Calculated properties

orthorhombic ordered PbHf₀.₅Ti₀.₅O₃ (Imm2) / B3LYP / calculated band gap 4.1 eV
ilmenite-type MnSnO₃, biaxial ε_∥ = +3%, (0001) plane / SCAN / magnetic moment 0.0 Bohr magnetons per atom
tetragonal ordered InP₀.₈As₀.₂ (I4̄) / r2SCAN / Debye temperature from elastic wave velocities 291.0 K
ZrSn₃S₈, sheet / PBE / mean nearest-neighbor separation 2.596 Å / geometric thickness (center to center of the outermost atoms) 2.963 Å / a 7.405 Å / mean Zr-site bond distance (CN = 6) 2.599 Å